Computed values

At the r²SCAN level, PtIr [R-3m, No. 166] shows a magnetization M of 0.00 Bohr magnetons per atom. According to GGA-PBEsol, RhAlSr2O6 [Fm-3m, No. 225] (remark: the magnetic order is undecided) has a magnetization M of 0.00 Bohr magnetons per atom. According to r²SCAN, Hf3TaWReB4 [Pm] has a magnetization M of 0.00 Bohr magnetons per atom. At the r²SCAN level, Ti3YB8 [P6/mmm, No. 191] shows a magnetization M of 0.00 Bohr magnetons per atom. According to r²SCAN, TaTiAlO6 [P4_2nm, No. 102] has a magnetization M of 0.00 Bohr magnetons per atom. According to r²SCAN, HgMg2BiNa7TeO12 [C2, No. 5] has a magnetization M of 0.00 Bohr magnetons per atom. At the r²SCAN+rVV10 level, In2Ir3Li3 [P-4m2, No. 115] shows a magnetization M of 0.00 Bohr magnetons per atom. At the r²SCAN+U level, CsHf2V3O12 [R-3c] shows a magnetization M of 0.00 Bohr magnetons per atom. At the rev-vdW-DF2 level, (As2F2)(AsCl3)6 [P-1] shows a magnetization M of 0.00 Bohr magnetons per atom. At the r²SCAN+rVV10 level, InPF6 [Pa-3, No. 205] shows a magnetization M of 0.00 Bohr magnetons per atom. According to HSE, BeS [P6_3/mmc, No. 194] has a magnetization M of 0.00 Bohr magnetons per atom. At the r²SCAN level, pyrochlore Rh2Pb2O7 shows a magnetization M of 0.00 Bohr magnetons per atom. At the r²SCAN level, hexagonal CdTe shows a magnetization M of 0.00 Bohr magnetons per atom. According to r²SCAN, Ga4SiAs4 [P31m, No. 157] has a magnetization M of 0.00 Bohr magnetons per atom. At the r²SCAN+U level, WSr3O6 [P1, No. 1] shows a magnetization M of 0.00 Bohr magnetons per atom. At the r²SCAN+rVV10 level, Hg2Ta3Se6 [Pc] (remark: the magnetic order is undecided) shows a magnetization M of 0.18 Bohr magnetons per atom. At the r²SCAN level, Zr2Sc3N5 [I4/mmm, No. 139] shows a magnetization M of 0.00 Bohr magnetons per atom. According to r²SCAN, La2SrSi6ON10 [P4bm, No. 100] has a magnetization M of 0.00 Bohr magnetons per atom. At the r²SCAN+U level, MnZn2O3 [Cc, No. 9] shows a magnetization M of 0.00 Bohr magnetons per atom. At the HSE level, scheelite CeGeO4 shows a magnetization M of 0.00 Bohr magnetons per atom. According to r²SCAN, orthorhombic TiY2O5 [Pnma, No. 62] has a magnetization M of 0.00 Bohr magnetons per atom. According to r²SCAN, Sn4O7 [P2/m, No. 10] has a magnetization M of 0.00 Bohr magnetons per atom. At the r²SCAN level, Zr6ON2 [Pnnm, No. 58] shows a magnetization M of 0.00 Bohr magnetons per atom.